We ran rev-vdW-DF2 on CH2CC on Mo(110) and found that its shortest adsorbate-to-substrate C–Mo bond distance is 2.03 Å, its longest C-C bond length in the adsorbate is 1.43 Å and its C–H bond distance in the adsorbate is 1.09 Å.
When CH2C(CH)CH2 on Mo/N-terminated β-Mo2N(001) is calculated with rev-vdW-DF2 (remark: the program warned about an electronic state), the shortest adsorbate-to-substrate C–Mo bond distance is 2.15 Å, the shortest adsorbate-to-substrate H–Mo bond distance is 2.04 Å, the maximum C-H bond length within the adsorbate is 1.17 Å and the longest C-C bond length in the adsorbate is 1.46 Å.